Computed values

When the (311) twin boundary in rutile TiO2 is calculated with r2SCAN (remark: not checked against measurements; may depend on the cell's size; the cut leaves faces that lie above the crystal's plain ones), the W_sep is 1.91 J/m2.
We ran ωB97M-V//r²SCAN+rVV10 on (cyclopentadienyl)tris(dimethylamido)hafnium adsorbed on a full inhibitor layer of benzotriazole (bound by benzotriazole + NH2* → C6H4N3* + NH3; 3.4 per nm²) on amorphous Si3N4 film surface with NH2 and NH site densities of 4.3 and 4.3 nm⁻², respectively (surface cell area 1.16 nm²) (remark: not checked against measurements; one patch of a glass that a learned potential made; the slab has a lower form) and found that its adsorption energy for molecular (undissociated) adsorption, negative if favorable is -0.86 eV.
When Al in place of one N atom 4.8 Å below the N-terminated ε-TaN(10-11) surface is calculated with r²SCAN+rVV10 on rescaled rev-vdW-DF2 geometries (remark: the same calculation in rev-vdW-DF2 missed its lab check on pure metals), the substitution energy (Al taken from solid Al, N returned to gaseous NH3 minus 3/2 H2) is 8.52 eV.
We ran r²SCAN+rVV10 on the etch step (*Ge)3GeF + HF(g) + HF(g) → (*Ge)2GeF2 + *GeH + HF(g) (HF breaking the Ge-Ge back bond, with a second HF as the proton's relay) on (111) surface of germanium with every outermost atom terminated by a single hydrogen atom (cell area 1.25 nm²) and found that its Ge-F distance at the transition state (a bond that the reaction forms) is 2.85 Å, its F-H distance at the transition state (a bond that the reaction forms) is 1.23 Å, its Ge-H distance at the transition state (a bond that the reaction forms) is 1.75 Å, its F-H distance at the transition state (a bond that the reaction breaks, shorter of two) is 1.07 Å, its F-H distance at the transition state (a bond that the reaction breaks, longer of two) is 1.58 Å and its scissile Ge–Ge bond length in the transition-state geometry is 2.94 Å.